At the DFT-r2SCAN level, ZnHfO₃ (R3̄) shows a lowest zone-center optical phonon frequency (negative if imaginary) of 109.9 cm-1, an average lattice thermal conductivity at 300 K of 5.022 W/m·K, an in-plane (⊥ c) lattice thermal conductivity at 300 K of 5.287 W/m·K, a lattice thermal conductivity κ_L along c at 300 K of 4.492 W/m·K and a directionally averaged lattice thermal conductivity at 300 K without isotope scattering of 5.040 W/m·K. According to revM06, Ca3SSe2 (Immm) has a computed band-gap energy of 4.64 eV. According to DFT-HSE06, ZrPd₈ (I4/mmm) has a V/N of 15.4 A^3/atom. According to HLE17, VO₂At (Cmcm) (on the lattice of TaO2At) has an electronic density of states near the Fermi level (within about 0.2 eV) of 0.555 states/eV per atom. At the HSE06+D3(BJ) level, Al₃InSe₈ (Cm) (remark: doubtful: it includes the strain energy of another functional's geometry) shows a mixing energy relative to InSe₂ and AlSe₂ in the C2/m structure of 19.07 meV atom⁻¹. At the r2SCAN+SOC level, HgBe₇S₅Se₃ (P3m1) shows a V/N of 16.6 A^3/atom. According to DFT-PBEsol, KBiSeTe (R3m) has a bulk modulus K of 31 GPa. At the PET-MAD-S 1.6 (machine-learned potential) level, TiIr₃O₈ (R3̄) shows a lowest zone-center optical phonon frequency (negative if imaginary) of 155.0 cm-1. According to r2SCAN+SOC, In2NAs (Pmc21) has an electronic density of states near the Fermi level (within about 0.2 eV) of 0.045 states/eV per atom. According to PET-OMat-S (machine-learned potential), tricalcium tungstate (P2₁/c) (+1.2% biaxial strain in the (100) plane) has a strain energy of 2.657 meV atom⁻¹ and an average in-plane stress (σ_xx + σ_yy)/2 (tensile > 0) of 2.612 GPa. At the SevenNet-l3i5 (machine-learned potential) level, RhCuTe₄ (P2/m) (+1.6% uniaxial strain along [100]) shows a strain energy of 0.747 meV atom⁻¹ and a uniaxial tensile stress (negative in compression) of 0.591 GPa. According to rSCAN, Pb₄Se₅S₃ (Cm) (remark: doubtful: it includes the strain energy of another functional's geometry) has a mixing energy relative to PbS₂ and PbSe₂ in the Fd3̄m structure of 1.449 meV atom⁻¹. At the DFT-r2SCAN level, FeCo₂AlC (P4/mmm) (-1% biaxial strain in the (100) plane) shows a V/N of 10.4 A^3/atom. At the PET-OMat-S (machine-learned potential) level, Sc₄AuAg₃ (P4/mmm) shows a Voigt–Reuss–Hill shear modulus of 23.45 GPa, a VRH-averaged elastic modulus E of 64.21 GPa, an elastic stiffness coefficient c11 of 94.69 GPa, an elastic stiffness coefficient c12 of 75.60 GPa, an elastic stiffness coefficient c13 of 75.05 GPa and an elastic stiffness coefficient c33 of 93.95 GPa. According to HSE06+BSE, M-type lutetium tantalate (-1.5% uniaxial strain along [001]) (remark: doubtful) has a lowest direct exciton binding energy of 0.774 eV, an E_opt (first bright exciton) of 5.411 eV and a 589 nm refractive index with excitonic contributions included of 2.188. According to DFT-PBEsol, Ir₄Cd₄AlB (C2/m) (remark: without LO-TO splitting) has a highest optical phonon frequency at Γ of 705 cm-1. At the r2SCAN+rVV10 level, Al₂InP₃ (P6₃22) (-3.6% biaxial strain in the (10-10) plane) shows an electronic density of states near the Fermi level (within about 0.4 eV) of 0.220 states/eV per atom, a strain energy of 27.06 meV atom⁻¹ and an average in-plane stress (σ_xx + σ_yy)/2 (tensile > 0) of -7.125 GPa. At the optPBE-vdW level, CaTlInBr₂Cl₂ (Cm) shows a V/N of 32.4 A^3/atom. At the DFT-HSE06 level, Be₂Cd₂S₃Te (R3m) shows a computed minimum direct band gap of 1.954 eV. At the DFT-PBEsol level, In₇N₃Sb₄ (R3) (at 6 GPa) (remark: without LO-TO splitting) shows a highest optical phonon frequency at Γ of 546 cm-1. At the DFT-PBEsol level, PbH₄O₂BrCl (Cm) shows an average of the 2 shortest interatomic distances from the Pb site of 2.515 Å. According to r2SCAN+SOC, LaAuGa2Al4 (P4/mmm) has an electronic density of states near the Fermi level (within about 0.2 eV) of 0.209 states/eV per atom. According to PET-OMat-S (machine-learned potential), CrRh (P4/mmm) has a V/N of 13.0 A^3/atom. According to PET-MAD-S 1.6+D3(BJ) (machine-learned potential), NaAg₄Cl₅ (I4/mmm) has a bulk modulus K of 44 GPa.